First-principles data

[finite-field PBEsol] Si(100)-(2×1), with one OH and one H on each dimer, and every OH on the same side of the row, those unreacted O-H bonds that were held in place (2 per cell) around the step O-H* + Hf(NEtMe)4 → O-Hf(NEtMe)3* + HNEtMe, 1.2 nm² cell (remark: not checked against measurements; the product may have lower forms; each bond is taken as a local mode): integrated molar absorption coefficient summed over their IR stretching bands (after the step, field normal to the surface) = 12 km/mol
[finite-field PBEsol] α-cristobalite SiO2(101) with a single-silanol density of 4.9 nm⁻², those unreacted O-H bonds that were held in place (1 per cell) around the step O-H* + HfCp2Cl2 → O-Hf(C5H5)2Cl* + HCl, in-plane cell area of 1.6 nm² (remark: not checked against measurements; each bond is taken as a local mode): sum of the infrared intensities of their stretching vibrations before the step, for light polarized along the surface normal = 2 km/mol